Computed values

Task: estimate the r2SCAN ΔSCF result for an In atom (with a share of the trapped electrons; neighbours O at 2.12, 2.13, 2.16 and 2.47 Å; nearest metal In at 3.07 Å; 1.64 Å from the defect) at an O vacancy (charge 0; the missing O was bonded to 3 In; nearest metals In at 1.6 Å, In at 2.0 Å, In at 2.1 Å, Zn at 3.6 Å and Zn at 3.6 Å) in amorphous indium zinc oxide with an atomic In:Zn ratio of 2:1 (remark: not checked against measurements; a learned potential made the glass).
Answer: core-electron binding energy shift ΔCEBE of In 3d from the In mean in the defect-free film -0.21 eV

Q: What does r2SCAN on HSE06 geometries give for the $\mathrm{N_{O}}$-$\mathrm{P_{Si}}$ associate in zircon-type ZrSiO$_4$ (charge +1, spin 1/2, about Cs symmetry, nucleus: Zr with 7 O at 2.09 to 2.30 Å and 1 N at 2.26 Å, 2.26 Å from the atom with the most spin) (remark: the isotropic part is numerically unsure by about 3 MHz; the isotropic part lacks core polarization; in a test radical the isotropic part was over 25% off the all-electron value)?
A: The isotropic ⁹¹Zr HFCC is 12.1 MHz.

Q: What does HISS give for interstitial O atom in the vicinity of the a-Al$_2$O$_3$/a-InGa$_3$Zn$_2$O$_8$ interface (1.9 Å into the amorphous InGa3Zn2O8 from interface 1, bonded to 2 Ga + 1 Zn at charge +1, bonded to 1 Ga + 1 In + 1 Zn at charge -2, Fermi level at the VBM of amorphous InGa3Zn2O8, against O2 molecules) (remark: one site in one model; includes a wider rearrangement of the stack; the defect moves or rebonds away from this site; not converged with the cell's size; not checked against measurements)?
A: The formation energy (q = -2) is 5.44 eV.

Q: What does r²SCAN give for aluminum at the coherent interface between Ir(111) and Ru(0001) (one impurity atom per 0.77 nm², near-coincidence match of 1:1 surface cells, in-plane rotation 0°, misfit accommodated by straining the ruthenium 0.5% and 0.5%) (remark: this method missed its lab check; an idealized interface, with no sites tried inside the Ru; the conductor would break within itself first)?
A: The free-surface minus interface segregation energy per solute atom (Rice-Wang, negative = embrittling), with the solute on the Ru fracture surface is 0.87 eV and the solute-induced change in work of separation, with the solute on the Ru side after fracture is 0.18 J m-2.